Calculations on the aluminum gallium nitride Al5GaN6 (#157) with MS2 (remark: doubtful: it includes the strain energy of another functional's geometry) yield an energy of formation of -1.30 eV/atom. Calculations on the gallium aluminum antimonide GaAl4Sb5 (#8) with PET-OMat-S (machine-learned potential) yield an energy of formation of -0.14 eV/atom. With MACE-MPA-0 (machine-learned potential), we obtain for the manganese aluminum boride Mn2AlB (#31) an energy of formation of -0.16 eV/atom. With r2SCAN, we obtain for the zirconium tantalum molybdenum carbide Zr2TaMoC4 (#12) an energy of formation of -0.74 eV/atom.